Calculated properties

crystal; symmetry; system; theory; shortest bond length of Re at the dislocation core in the -1 charge state [Å]; net atomic charge of Re at the dislocation core from Löwdin population analysis, charge state -1 [e]; distance of the lowest-energy site from the dislocation core centre, charge state -1 [Å]; excess Voronoi volume of its most stable site in the clean dislocation core, for charge state -1 [%]
Si; Fd-3m; Re on Si's site at the perfect screw dislocation, Burgers vector 1/2⟨110⟩, line along ⟨110⟩, core structure: glide set, reconstructed with a double period, one defect per 15.4 Å of line; r²SCAN; 2.33; 0.04; 1.4; 4.7